First-principles data

With r²SCAN, we obtain for Hf2Ti6CN3 [C2/m, monoclinic] (-3% uniaxial strain along [100]) a lattice constant a of 9.834 Å, a lattice constant b of 6.246 Å, a lattice constant c of 5.145 Å, a density of 7.343 g/cm³, a mean distance to the nearest neighbour of 2.106 Å and a shortest distance from Ti to its first shell of neighbours of 2.085 Å. With GGA-PBEsol, we obtain for Ag3Al5 [Amm2, orthorhombic] (+2.25% uniaxial strain along [001]) (remark: doubtful) an energy relative to the unstrained cell of 1.752 meV/atom. Calculations on GaBP2 [P-4m2, tetragonal] with PET-OMAD-S (machine-learned potential) yield a formation energy of -0.2 eV per atom. With revPBE, we obtain for Ir4GeSi [P-6m2, hexagonal] (at 6 GPa) a density of states within about 0.2 eV of the Fermi level of 0.474 states/eV per atom.